crystal & space group & system & method & remark & effective diffusion activation energy parallel to b at 300 °C, divacancy mechanism, including formation and migration terms [eV] \\
\hline
Al$_6$Re & Cmcm & 0.2 at.% excess Re & PBEsol + dilute-defect thermodynamics & the same calculation in r2SCAN missed its lab check on diffusion in compounds; a lower path may exist; may depend on the cell's size & 6.79 \\